Calculated properties

At the DFT (PBEsol) level, Cu incorporated on the Zn sublattice (site 3 of 3) in Zn₃SO₆ [R3] (site fraction 1/12) shows a total spin moment per cell of 0.998 μ_B and a largest local magnetic moment (spin contribution) of 0.547 μ_B.
At the DFT (PBE) level, F incorporated on the O sublattice (next to 2 Hf and 1 Ti) in ordered Hf₀.₅Ti₀.₅O₂ [P2₁2₁2] (12.5% F substitution) shows a total spin moment per cell of 1 μ_B and a largest local magnetic moment (spin contribution) of 0.577 μ_B.